Computed values

MgZnO₂ (Pmc2₁) with 12.5% Nb substitution for Zn (2.6×10²¹ cm⁻³), ordered alloy, periodic array of neutral dopants, at the undoped r2SCAN lattice, site symmetry m, no spin-orbit coupling | TASK on r2SCAN geometries (remark: not checked against measurements; the host is distorted throughout the cell; another form is close in energy, and other methods may prefer it) | lowest maj.-spin Nb d-level centroid in the CB, E − E_VBM: 4.77 eV | lowest majority-spin conduction-band Nb d level, bottom relative to E_VBM: 4.63 eV | top of the lowest majority-spin Nb d level in the conduction band above the valence band edge: 4.83 eV | occupancy of the lowest majority-spin Nb d resonance in the conduction band: 0.0 % | share on Nb of the lowest majority-spin Nb d level in the conduction band: 76 %